First-principles data

hfac loss from SiOC(CF3)(CHC(CF3)(O))* to give Si* and hfac* on Rh(111), hfac: hexafluoroacetylacetonate by harmonic transition-state theory on optB88-vdW//rev-vdW-DF2 (remark: the same calculation in rev-vdW-DF2 missed its lab check on barriers) => 200 °C forward rate constant, log10(k/s⁻¹) 6.1, 300 °C forward rate constant, log10(k/s⁻¹) 7.3, 400 °C forward rate constant, log10(k/s⁻¹) 8.2, log10 of the reverse rate coefficient in s⁻¹ per surface site at 300 °C, for unit coverages of the reacting species 9.7
CH4* dissociation to CH3* + H* at the (10-15) surface of ruthenium by harmonic transition-state theory on optB88-vdW//rev-vdW-DF2 (remark: the same calculation in rev-vdW-DF2 missed its lab check on barriers) => 200 °C forward rate constant, log10(k/s⁻¹) 7.2, 300 °C forward rate constant, log10(k/s⁻¹) 8.0, 400 °C forward rate constant, log10(k/s⁻¹) 8.6, log10 of the reverse rate coefficient in s⁻¹ per surface site at 300 °C, for unit coverages of the reacting species 4.3, log10 of the reactive sticking probability at 300 °C -3.2
the reaction MoF6* + Si* → MoF5* + SiF* on Mo(110) by harmonic transition-state theory on RPBE//rev-vdW-DF2 (remark: an adsorbed state has a lower form, perhaps behind a barrier; only an estimate, as no saddle converged; further bonds break past the saddle) => base-10 logarithm of the per-site forward rate constant in s⁻¹ at 200 °C and unit coverages 8.7, base-10 logarithm of the per-site forward rate constant in s⁻¹ at 300 °C and unit coverages 9.5, base-10 logarithm of the per-site forward rate constant in s⁻¹ at 400 °C and unit coverages 10.0
the reaction Al(CH3)3Cl* + ScCl2* → Al(CH3)2Cl* + Sc(CH3)Cl2* on Al/Sc-terminated Al3Sc(111) by harmonic transition-state theory on optB88-vdW//rev-vdW-DF2 (remark: the same calculation in rev-vdW-DF2 missed its lab check on barriers; an adsorbate has partly split; the saddle is only one stage's, and another may be higher; DFT didn't follow the whole path) => base-10 logarithm of the per-site forward rate constant in s⁻¹ at 200 °C and unit coverages 11.2, base-10 logarithm of the per-site forward rate constant in s⁻¹ at 300 °C and unit coverages 11.4, base-10 logarithm of the per-site forward rate constant in s⁻¹ at 400 °C and unit coverages 11.5
the reaction CHCHCCHO* → CHCHCCO* + H* on Ir(111) by harmonic transition-state theory on r²SCAN+rVV10//rev-vdW-DF2 (remark: the same calculation in rev-vdW-DF2 missed its lab check on barriers) => 200 °C forward rate constant, log10(k/s⁻¹) 6.9, 300 °C forward rate constant, log10(k/s⁻¹) 8.1, 400 °C forward rate constant, log10(k/s⁻¹) 9.0, log10 of the reverse rate coefficient in s⁻¹ per surface site at 300 °C, for unit coverages of the reacting species 6.3
CF3C(O)CC(CF)O* dissociation to CF2C(O)CC(CF)O* + F* at the (111) surface of copper by harmonic transition-state theory on rev-vdW-DF2 (remark: this method missed its lab check on barriers) => 200 °C forward rate constant, log10(k/s⁻¹) 4.9, 300 °C forward rate constant, log10(k/s⁻¹) 6.4, 400 °C forward rate constant, log10(k/s⁻¹) 7.4, log10 of the reverse rate coefficient in s⁻¹ per surface site at 300 °C, for unit coverages of the reacting species 10.4
reaction NiCl2* + SiI3* → NiCl* + SiClI3* on Ni-terminated δ-Ni2Si(100) (axes b < a < c) by harmonic transition-state theory on optB88-vdW//rev-vdW-DF2 (remark: the same calculation in rev-vdW-DF2 missed its lab check on barriers; the path may rise further; only an estimate, as no saddle converged; further bonds break past the saddle) => base-10 logarithm of the per-site forward rate constant in s⁻¹ at 200 °C and unit coverages 0.2, base-10 logarithm of the per-site forward rate constant in s⁻¹ at 300 °C and unit coverages 2.5, base-10 logarithm of the per-site forward rate constant in s⁻¹ at 400 °C and unit coverages 4.1, log10 of the reverse rate coefficient in s⁻¹ per surface site at 300 °C, for unit coverages of the reacting species 13.1
surface reaction CCN_ads → CN_ads + C_ads on Si-terminated MoSi2(112) in the tetragonal phase by harmonic transition-state theory on rev-vdW-DF2 (remark: this method missed its lab check on barriers) => 200 °C forward rate constant, log10(k/s⁻¹) -5.8, 300 °C forward rate constant, log10(k/s⁻¹) -2.4, 400 °C forward rate constant, log10(k/s⁻¹) -0.1